DFT results

[PBEsol] Li2PbGeS3Se (Cmc21, orthorhombic), Cm site ordering, fraction of unlike pairs = 39% (remark: doubtful): CBM effective mass = 0.35 m_e
[MACE-MPA-0 (machine-learned potential)] Y4AgZn (P4/mmm, tetragonal): C44 = 31.51 GPa, polycrystalline Poisson's ratio ν (Hill average) = 0.284, polycrystalline longitudinal sound velocity = 3.906 km/s, polycrystalline transverse sound velocity = 2.145 km/s, θ_D from the mean sound velocity = 236.9 K
[GW (G0W0@PBE)] C26H28N4O2 (P21/c, monoclinic), P = 0.5 GPa: computed energy gap = 3.27 eV
[AM05] ordered Mg0.25Cd0.75O (Pmmm, orthorhombic), +3% biaxial strain in (001), no Poisson relaxation: mean density of states in a window of roughly ±0.2 eV centred on E_F = 0.104 states/eV per atom, E_strained − E_unstrained = 21.98 meV atom⁻¹, mean biaxial stress (tension positive) = 9.019 GPa
[HSE06] NbAgGe2 (P4/nmm): computed energy gap = 0.00 eV
[MACE-MPA-0 (machine-learned potential)] Hf2InTe4 (P2/m, monoclinic): lowest ω_opt(Γ) (< 0 if imaginary) = 32.34 1/cm
[PBEsol] Ga2Al3N5 (Imm2), +2.25% shear strain between [001] and [100]: CBM effective mass = 0.25 m_e
[SevenNet-l3i5+D3(BJ) (machine-learned potential)] Ti2N2O (Cmc21, orthorhombic): Hill shear modulus = 18.77 GPa, aggregate Young's modulus Y (VRH) = 51.53 GPa, polycrystalline Poisson's ratio ν (Hill average) = 0.372, polycrystalline longitudinal sound velocity = 5.692 km/s, polycrystalline transverse sound velocity = 2.566 km/s, θ_D from the mean sound velocity = 340.0 K
[PBEsol] NaCdBr3 (R-3, rhombohedral) (remark: without LO-TO splitting): highest-frequency Γ mode without LO–TO splitting = 162 1/cm
[PBEsol] Ta4Ir5P5 (I-4, tetragonal), P = 4 GPa: harmonic mean of the directional hole effective masses = 2.151 m_e
[PBEsol] Ba2Au3Al4As (P-4m2, tetragonal): mean density of states in a window of roughly ±0.2 eV centred on E_F = 0.563 states/eV per atom, Hill shear modulus = 27.83 GPa, aggregate Young's modulus Y (VRH) = 74.14 GPa, C11 = 114.8 GPa, C12 = 45.86 GPa, C13 = 59.83 GPa
[r2SCAN+D3(BJ)] Zr4S2Se5Te (P3m1, trigonal): lattice constant a = 3.776 Å, unit cell dimension c = 24.71 Å, calculated density = 5.180 g/cm³, mean nearest-neighbour distance = 2.664 Å, minimum distance from Se to its nearest neighbors = 2.658 Å, longest Se–neighbour distance in the first coordination sphere = 2.704 Å